Calculated properties

1. clean Pt(111), one impact of a neutral 6.8 eV Xe atom, incident at 30° from the normal, on a line that passes 0.85 Å from Pt at the top and 1.93 Å from Pt at the top, slab at 0 K, at the moment of the greatest force on the projectile: r²SCAN molecular dynamics (remark: one trajectory, not a mean) force acting on the projectile 11.7 eV/Å, instantaneous distance of the projectile from the nearest platinum atom 2.17 Å, projectile depth d below the host's uppermost atom (d < 0 above it) -1.64 Å, projectile kinetic energy E<sub>k</sub> 1.45 eV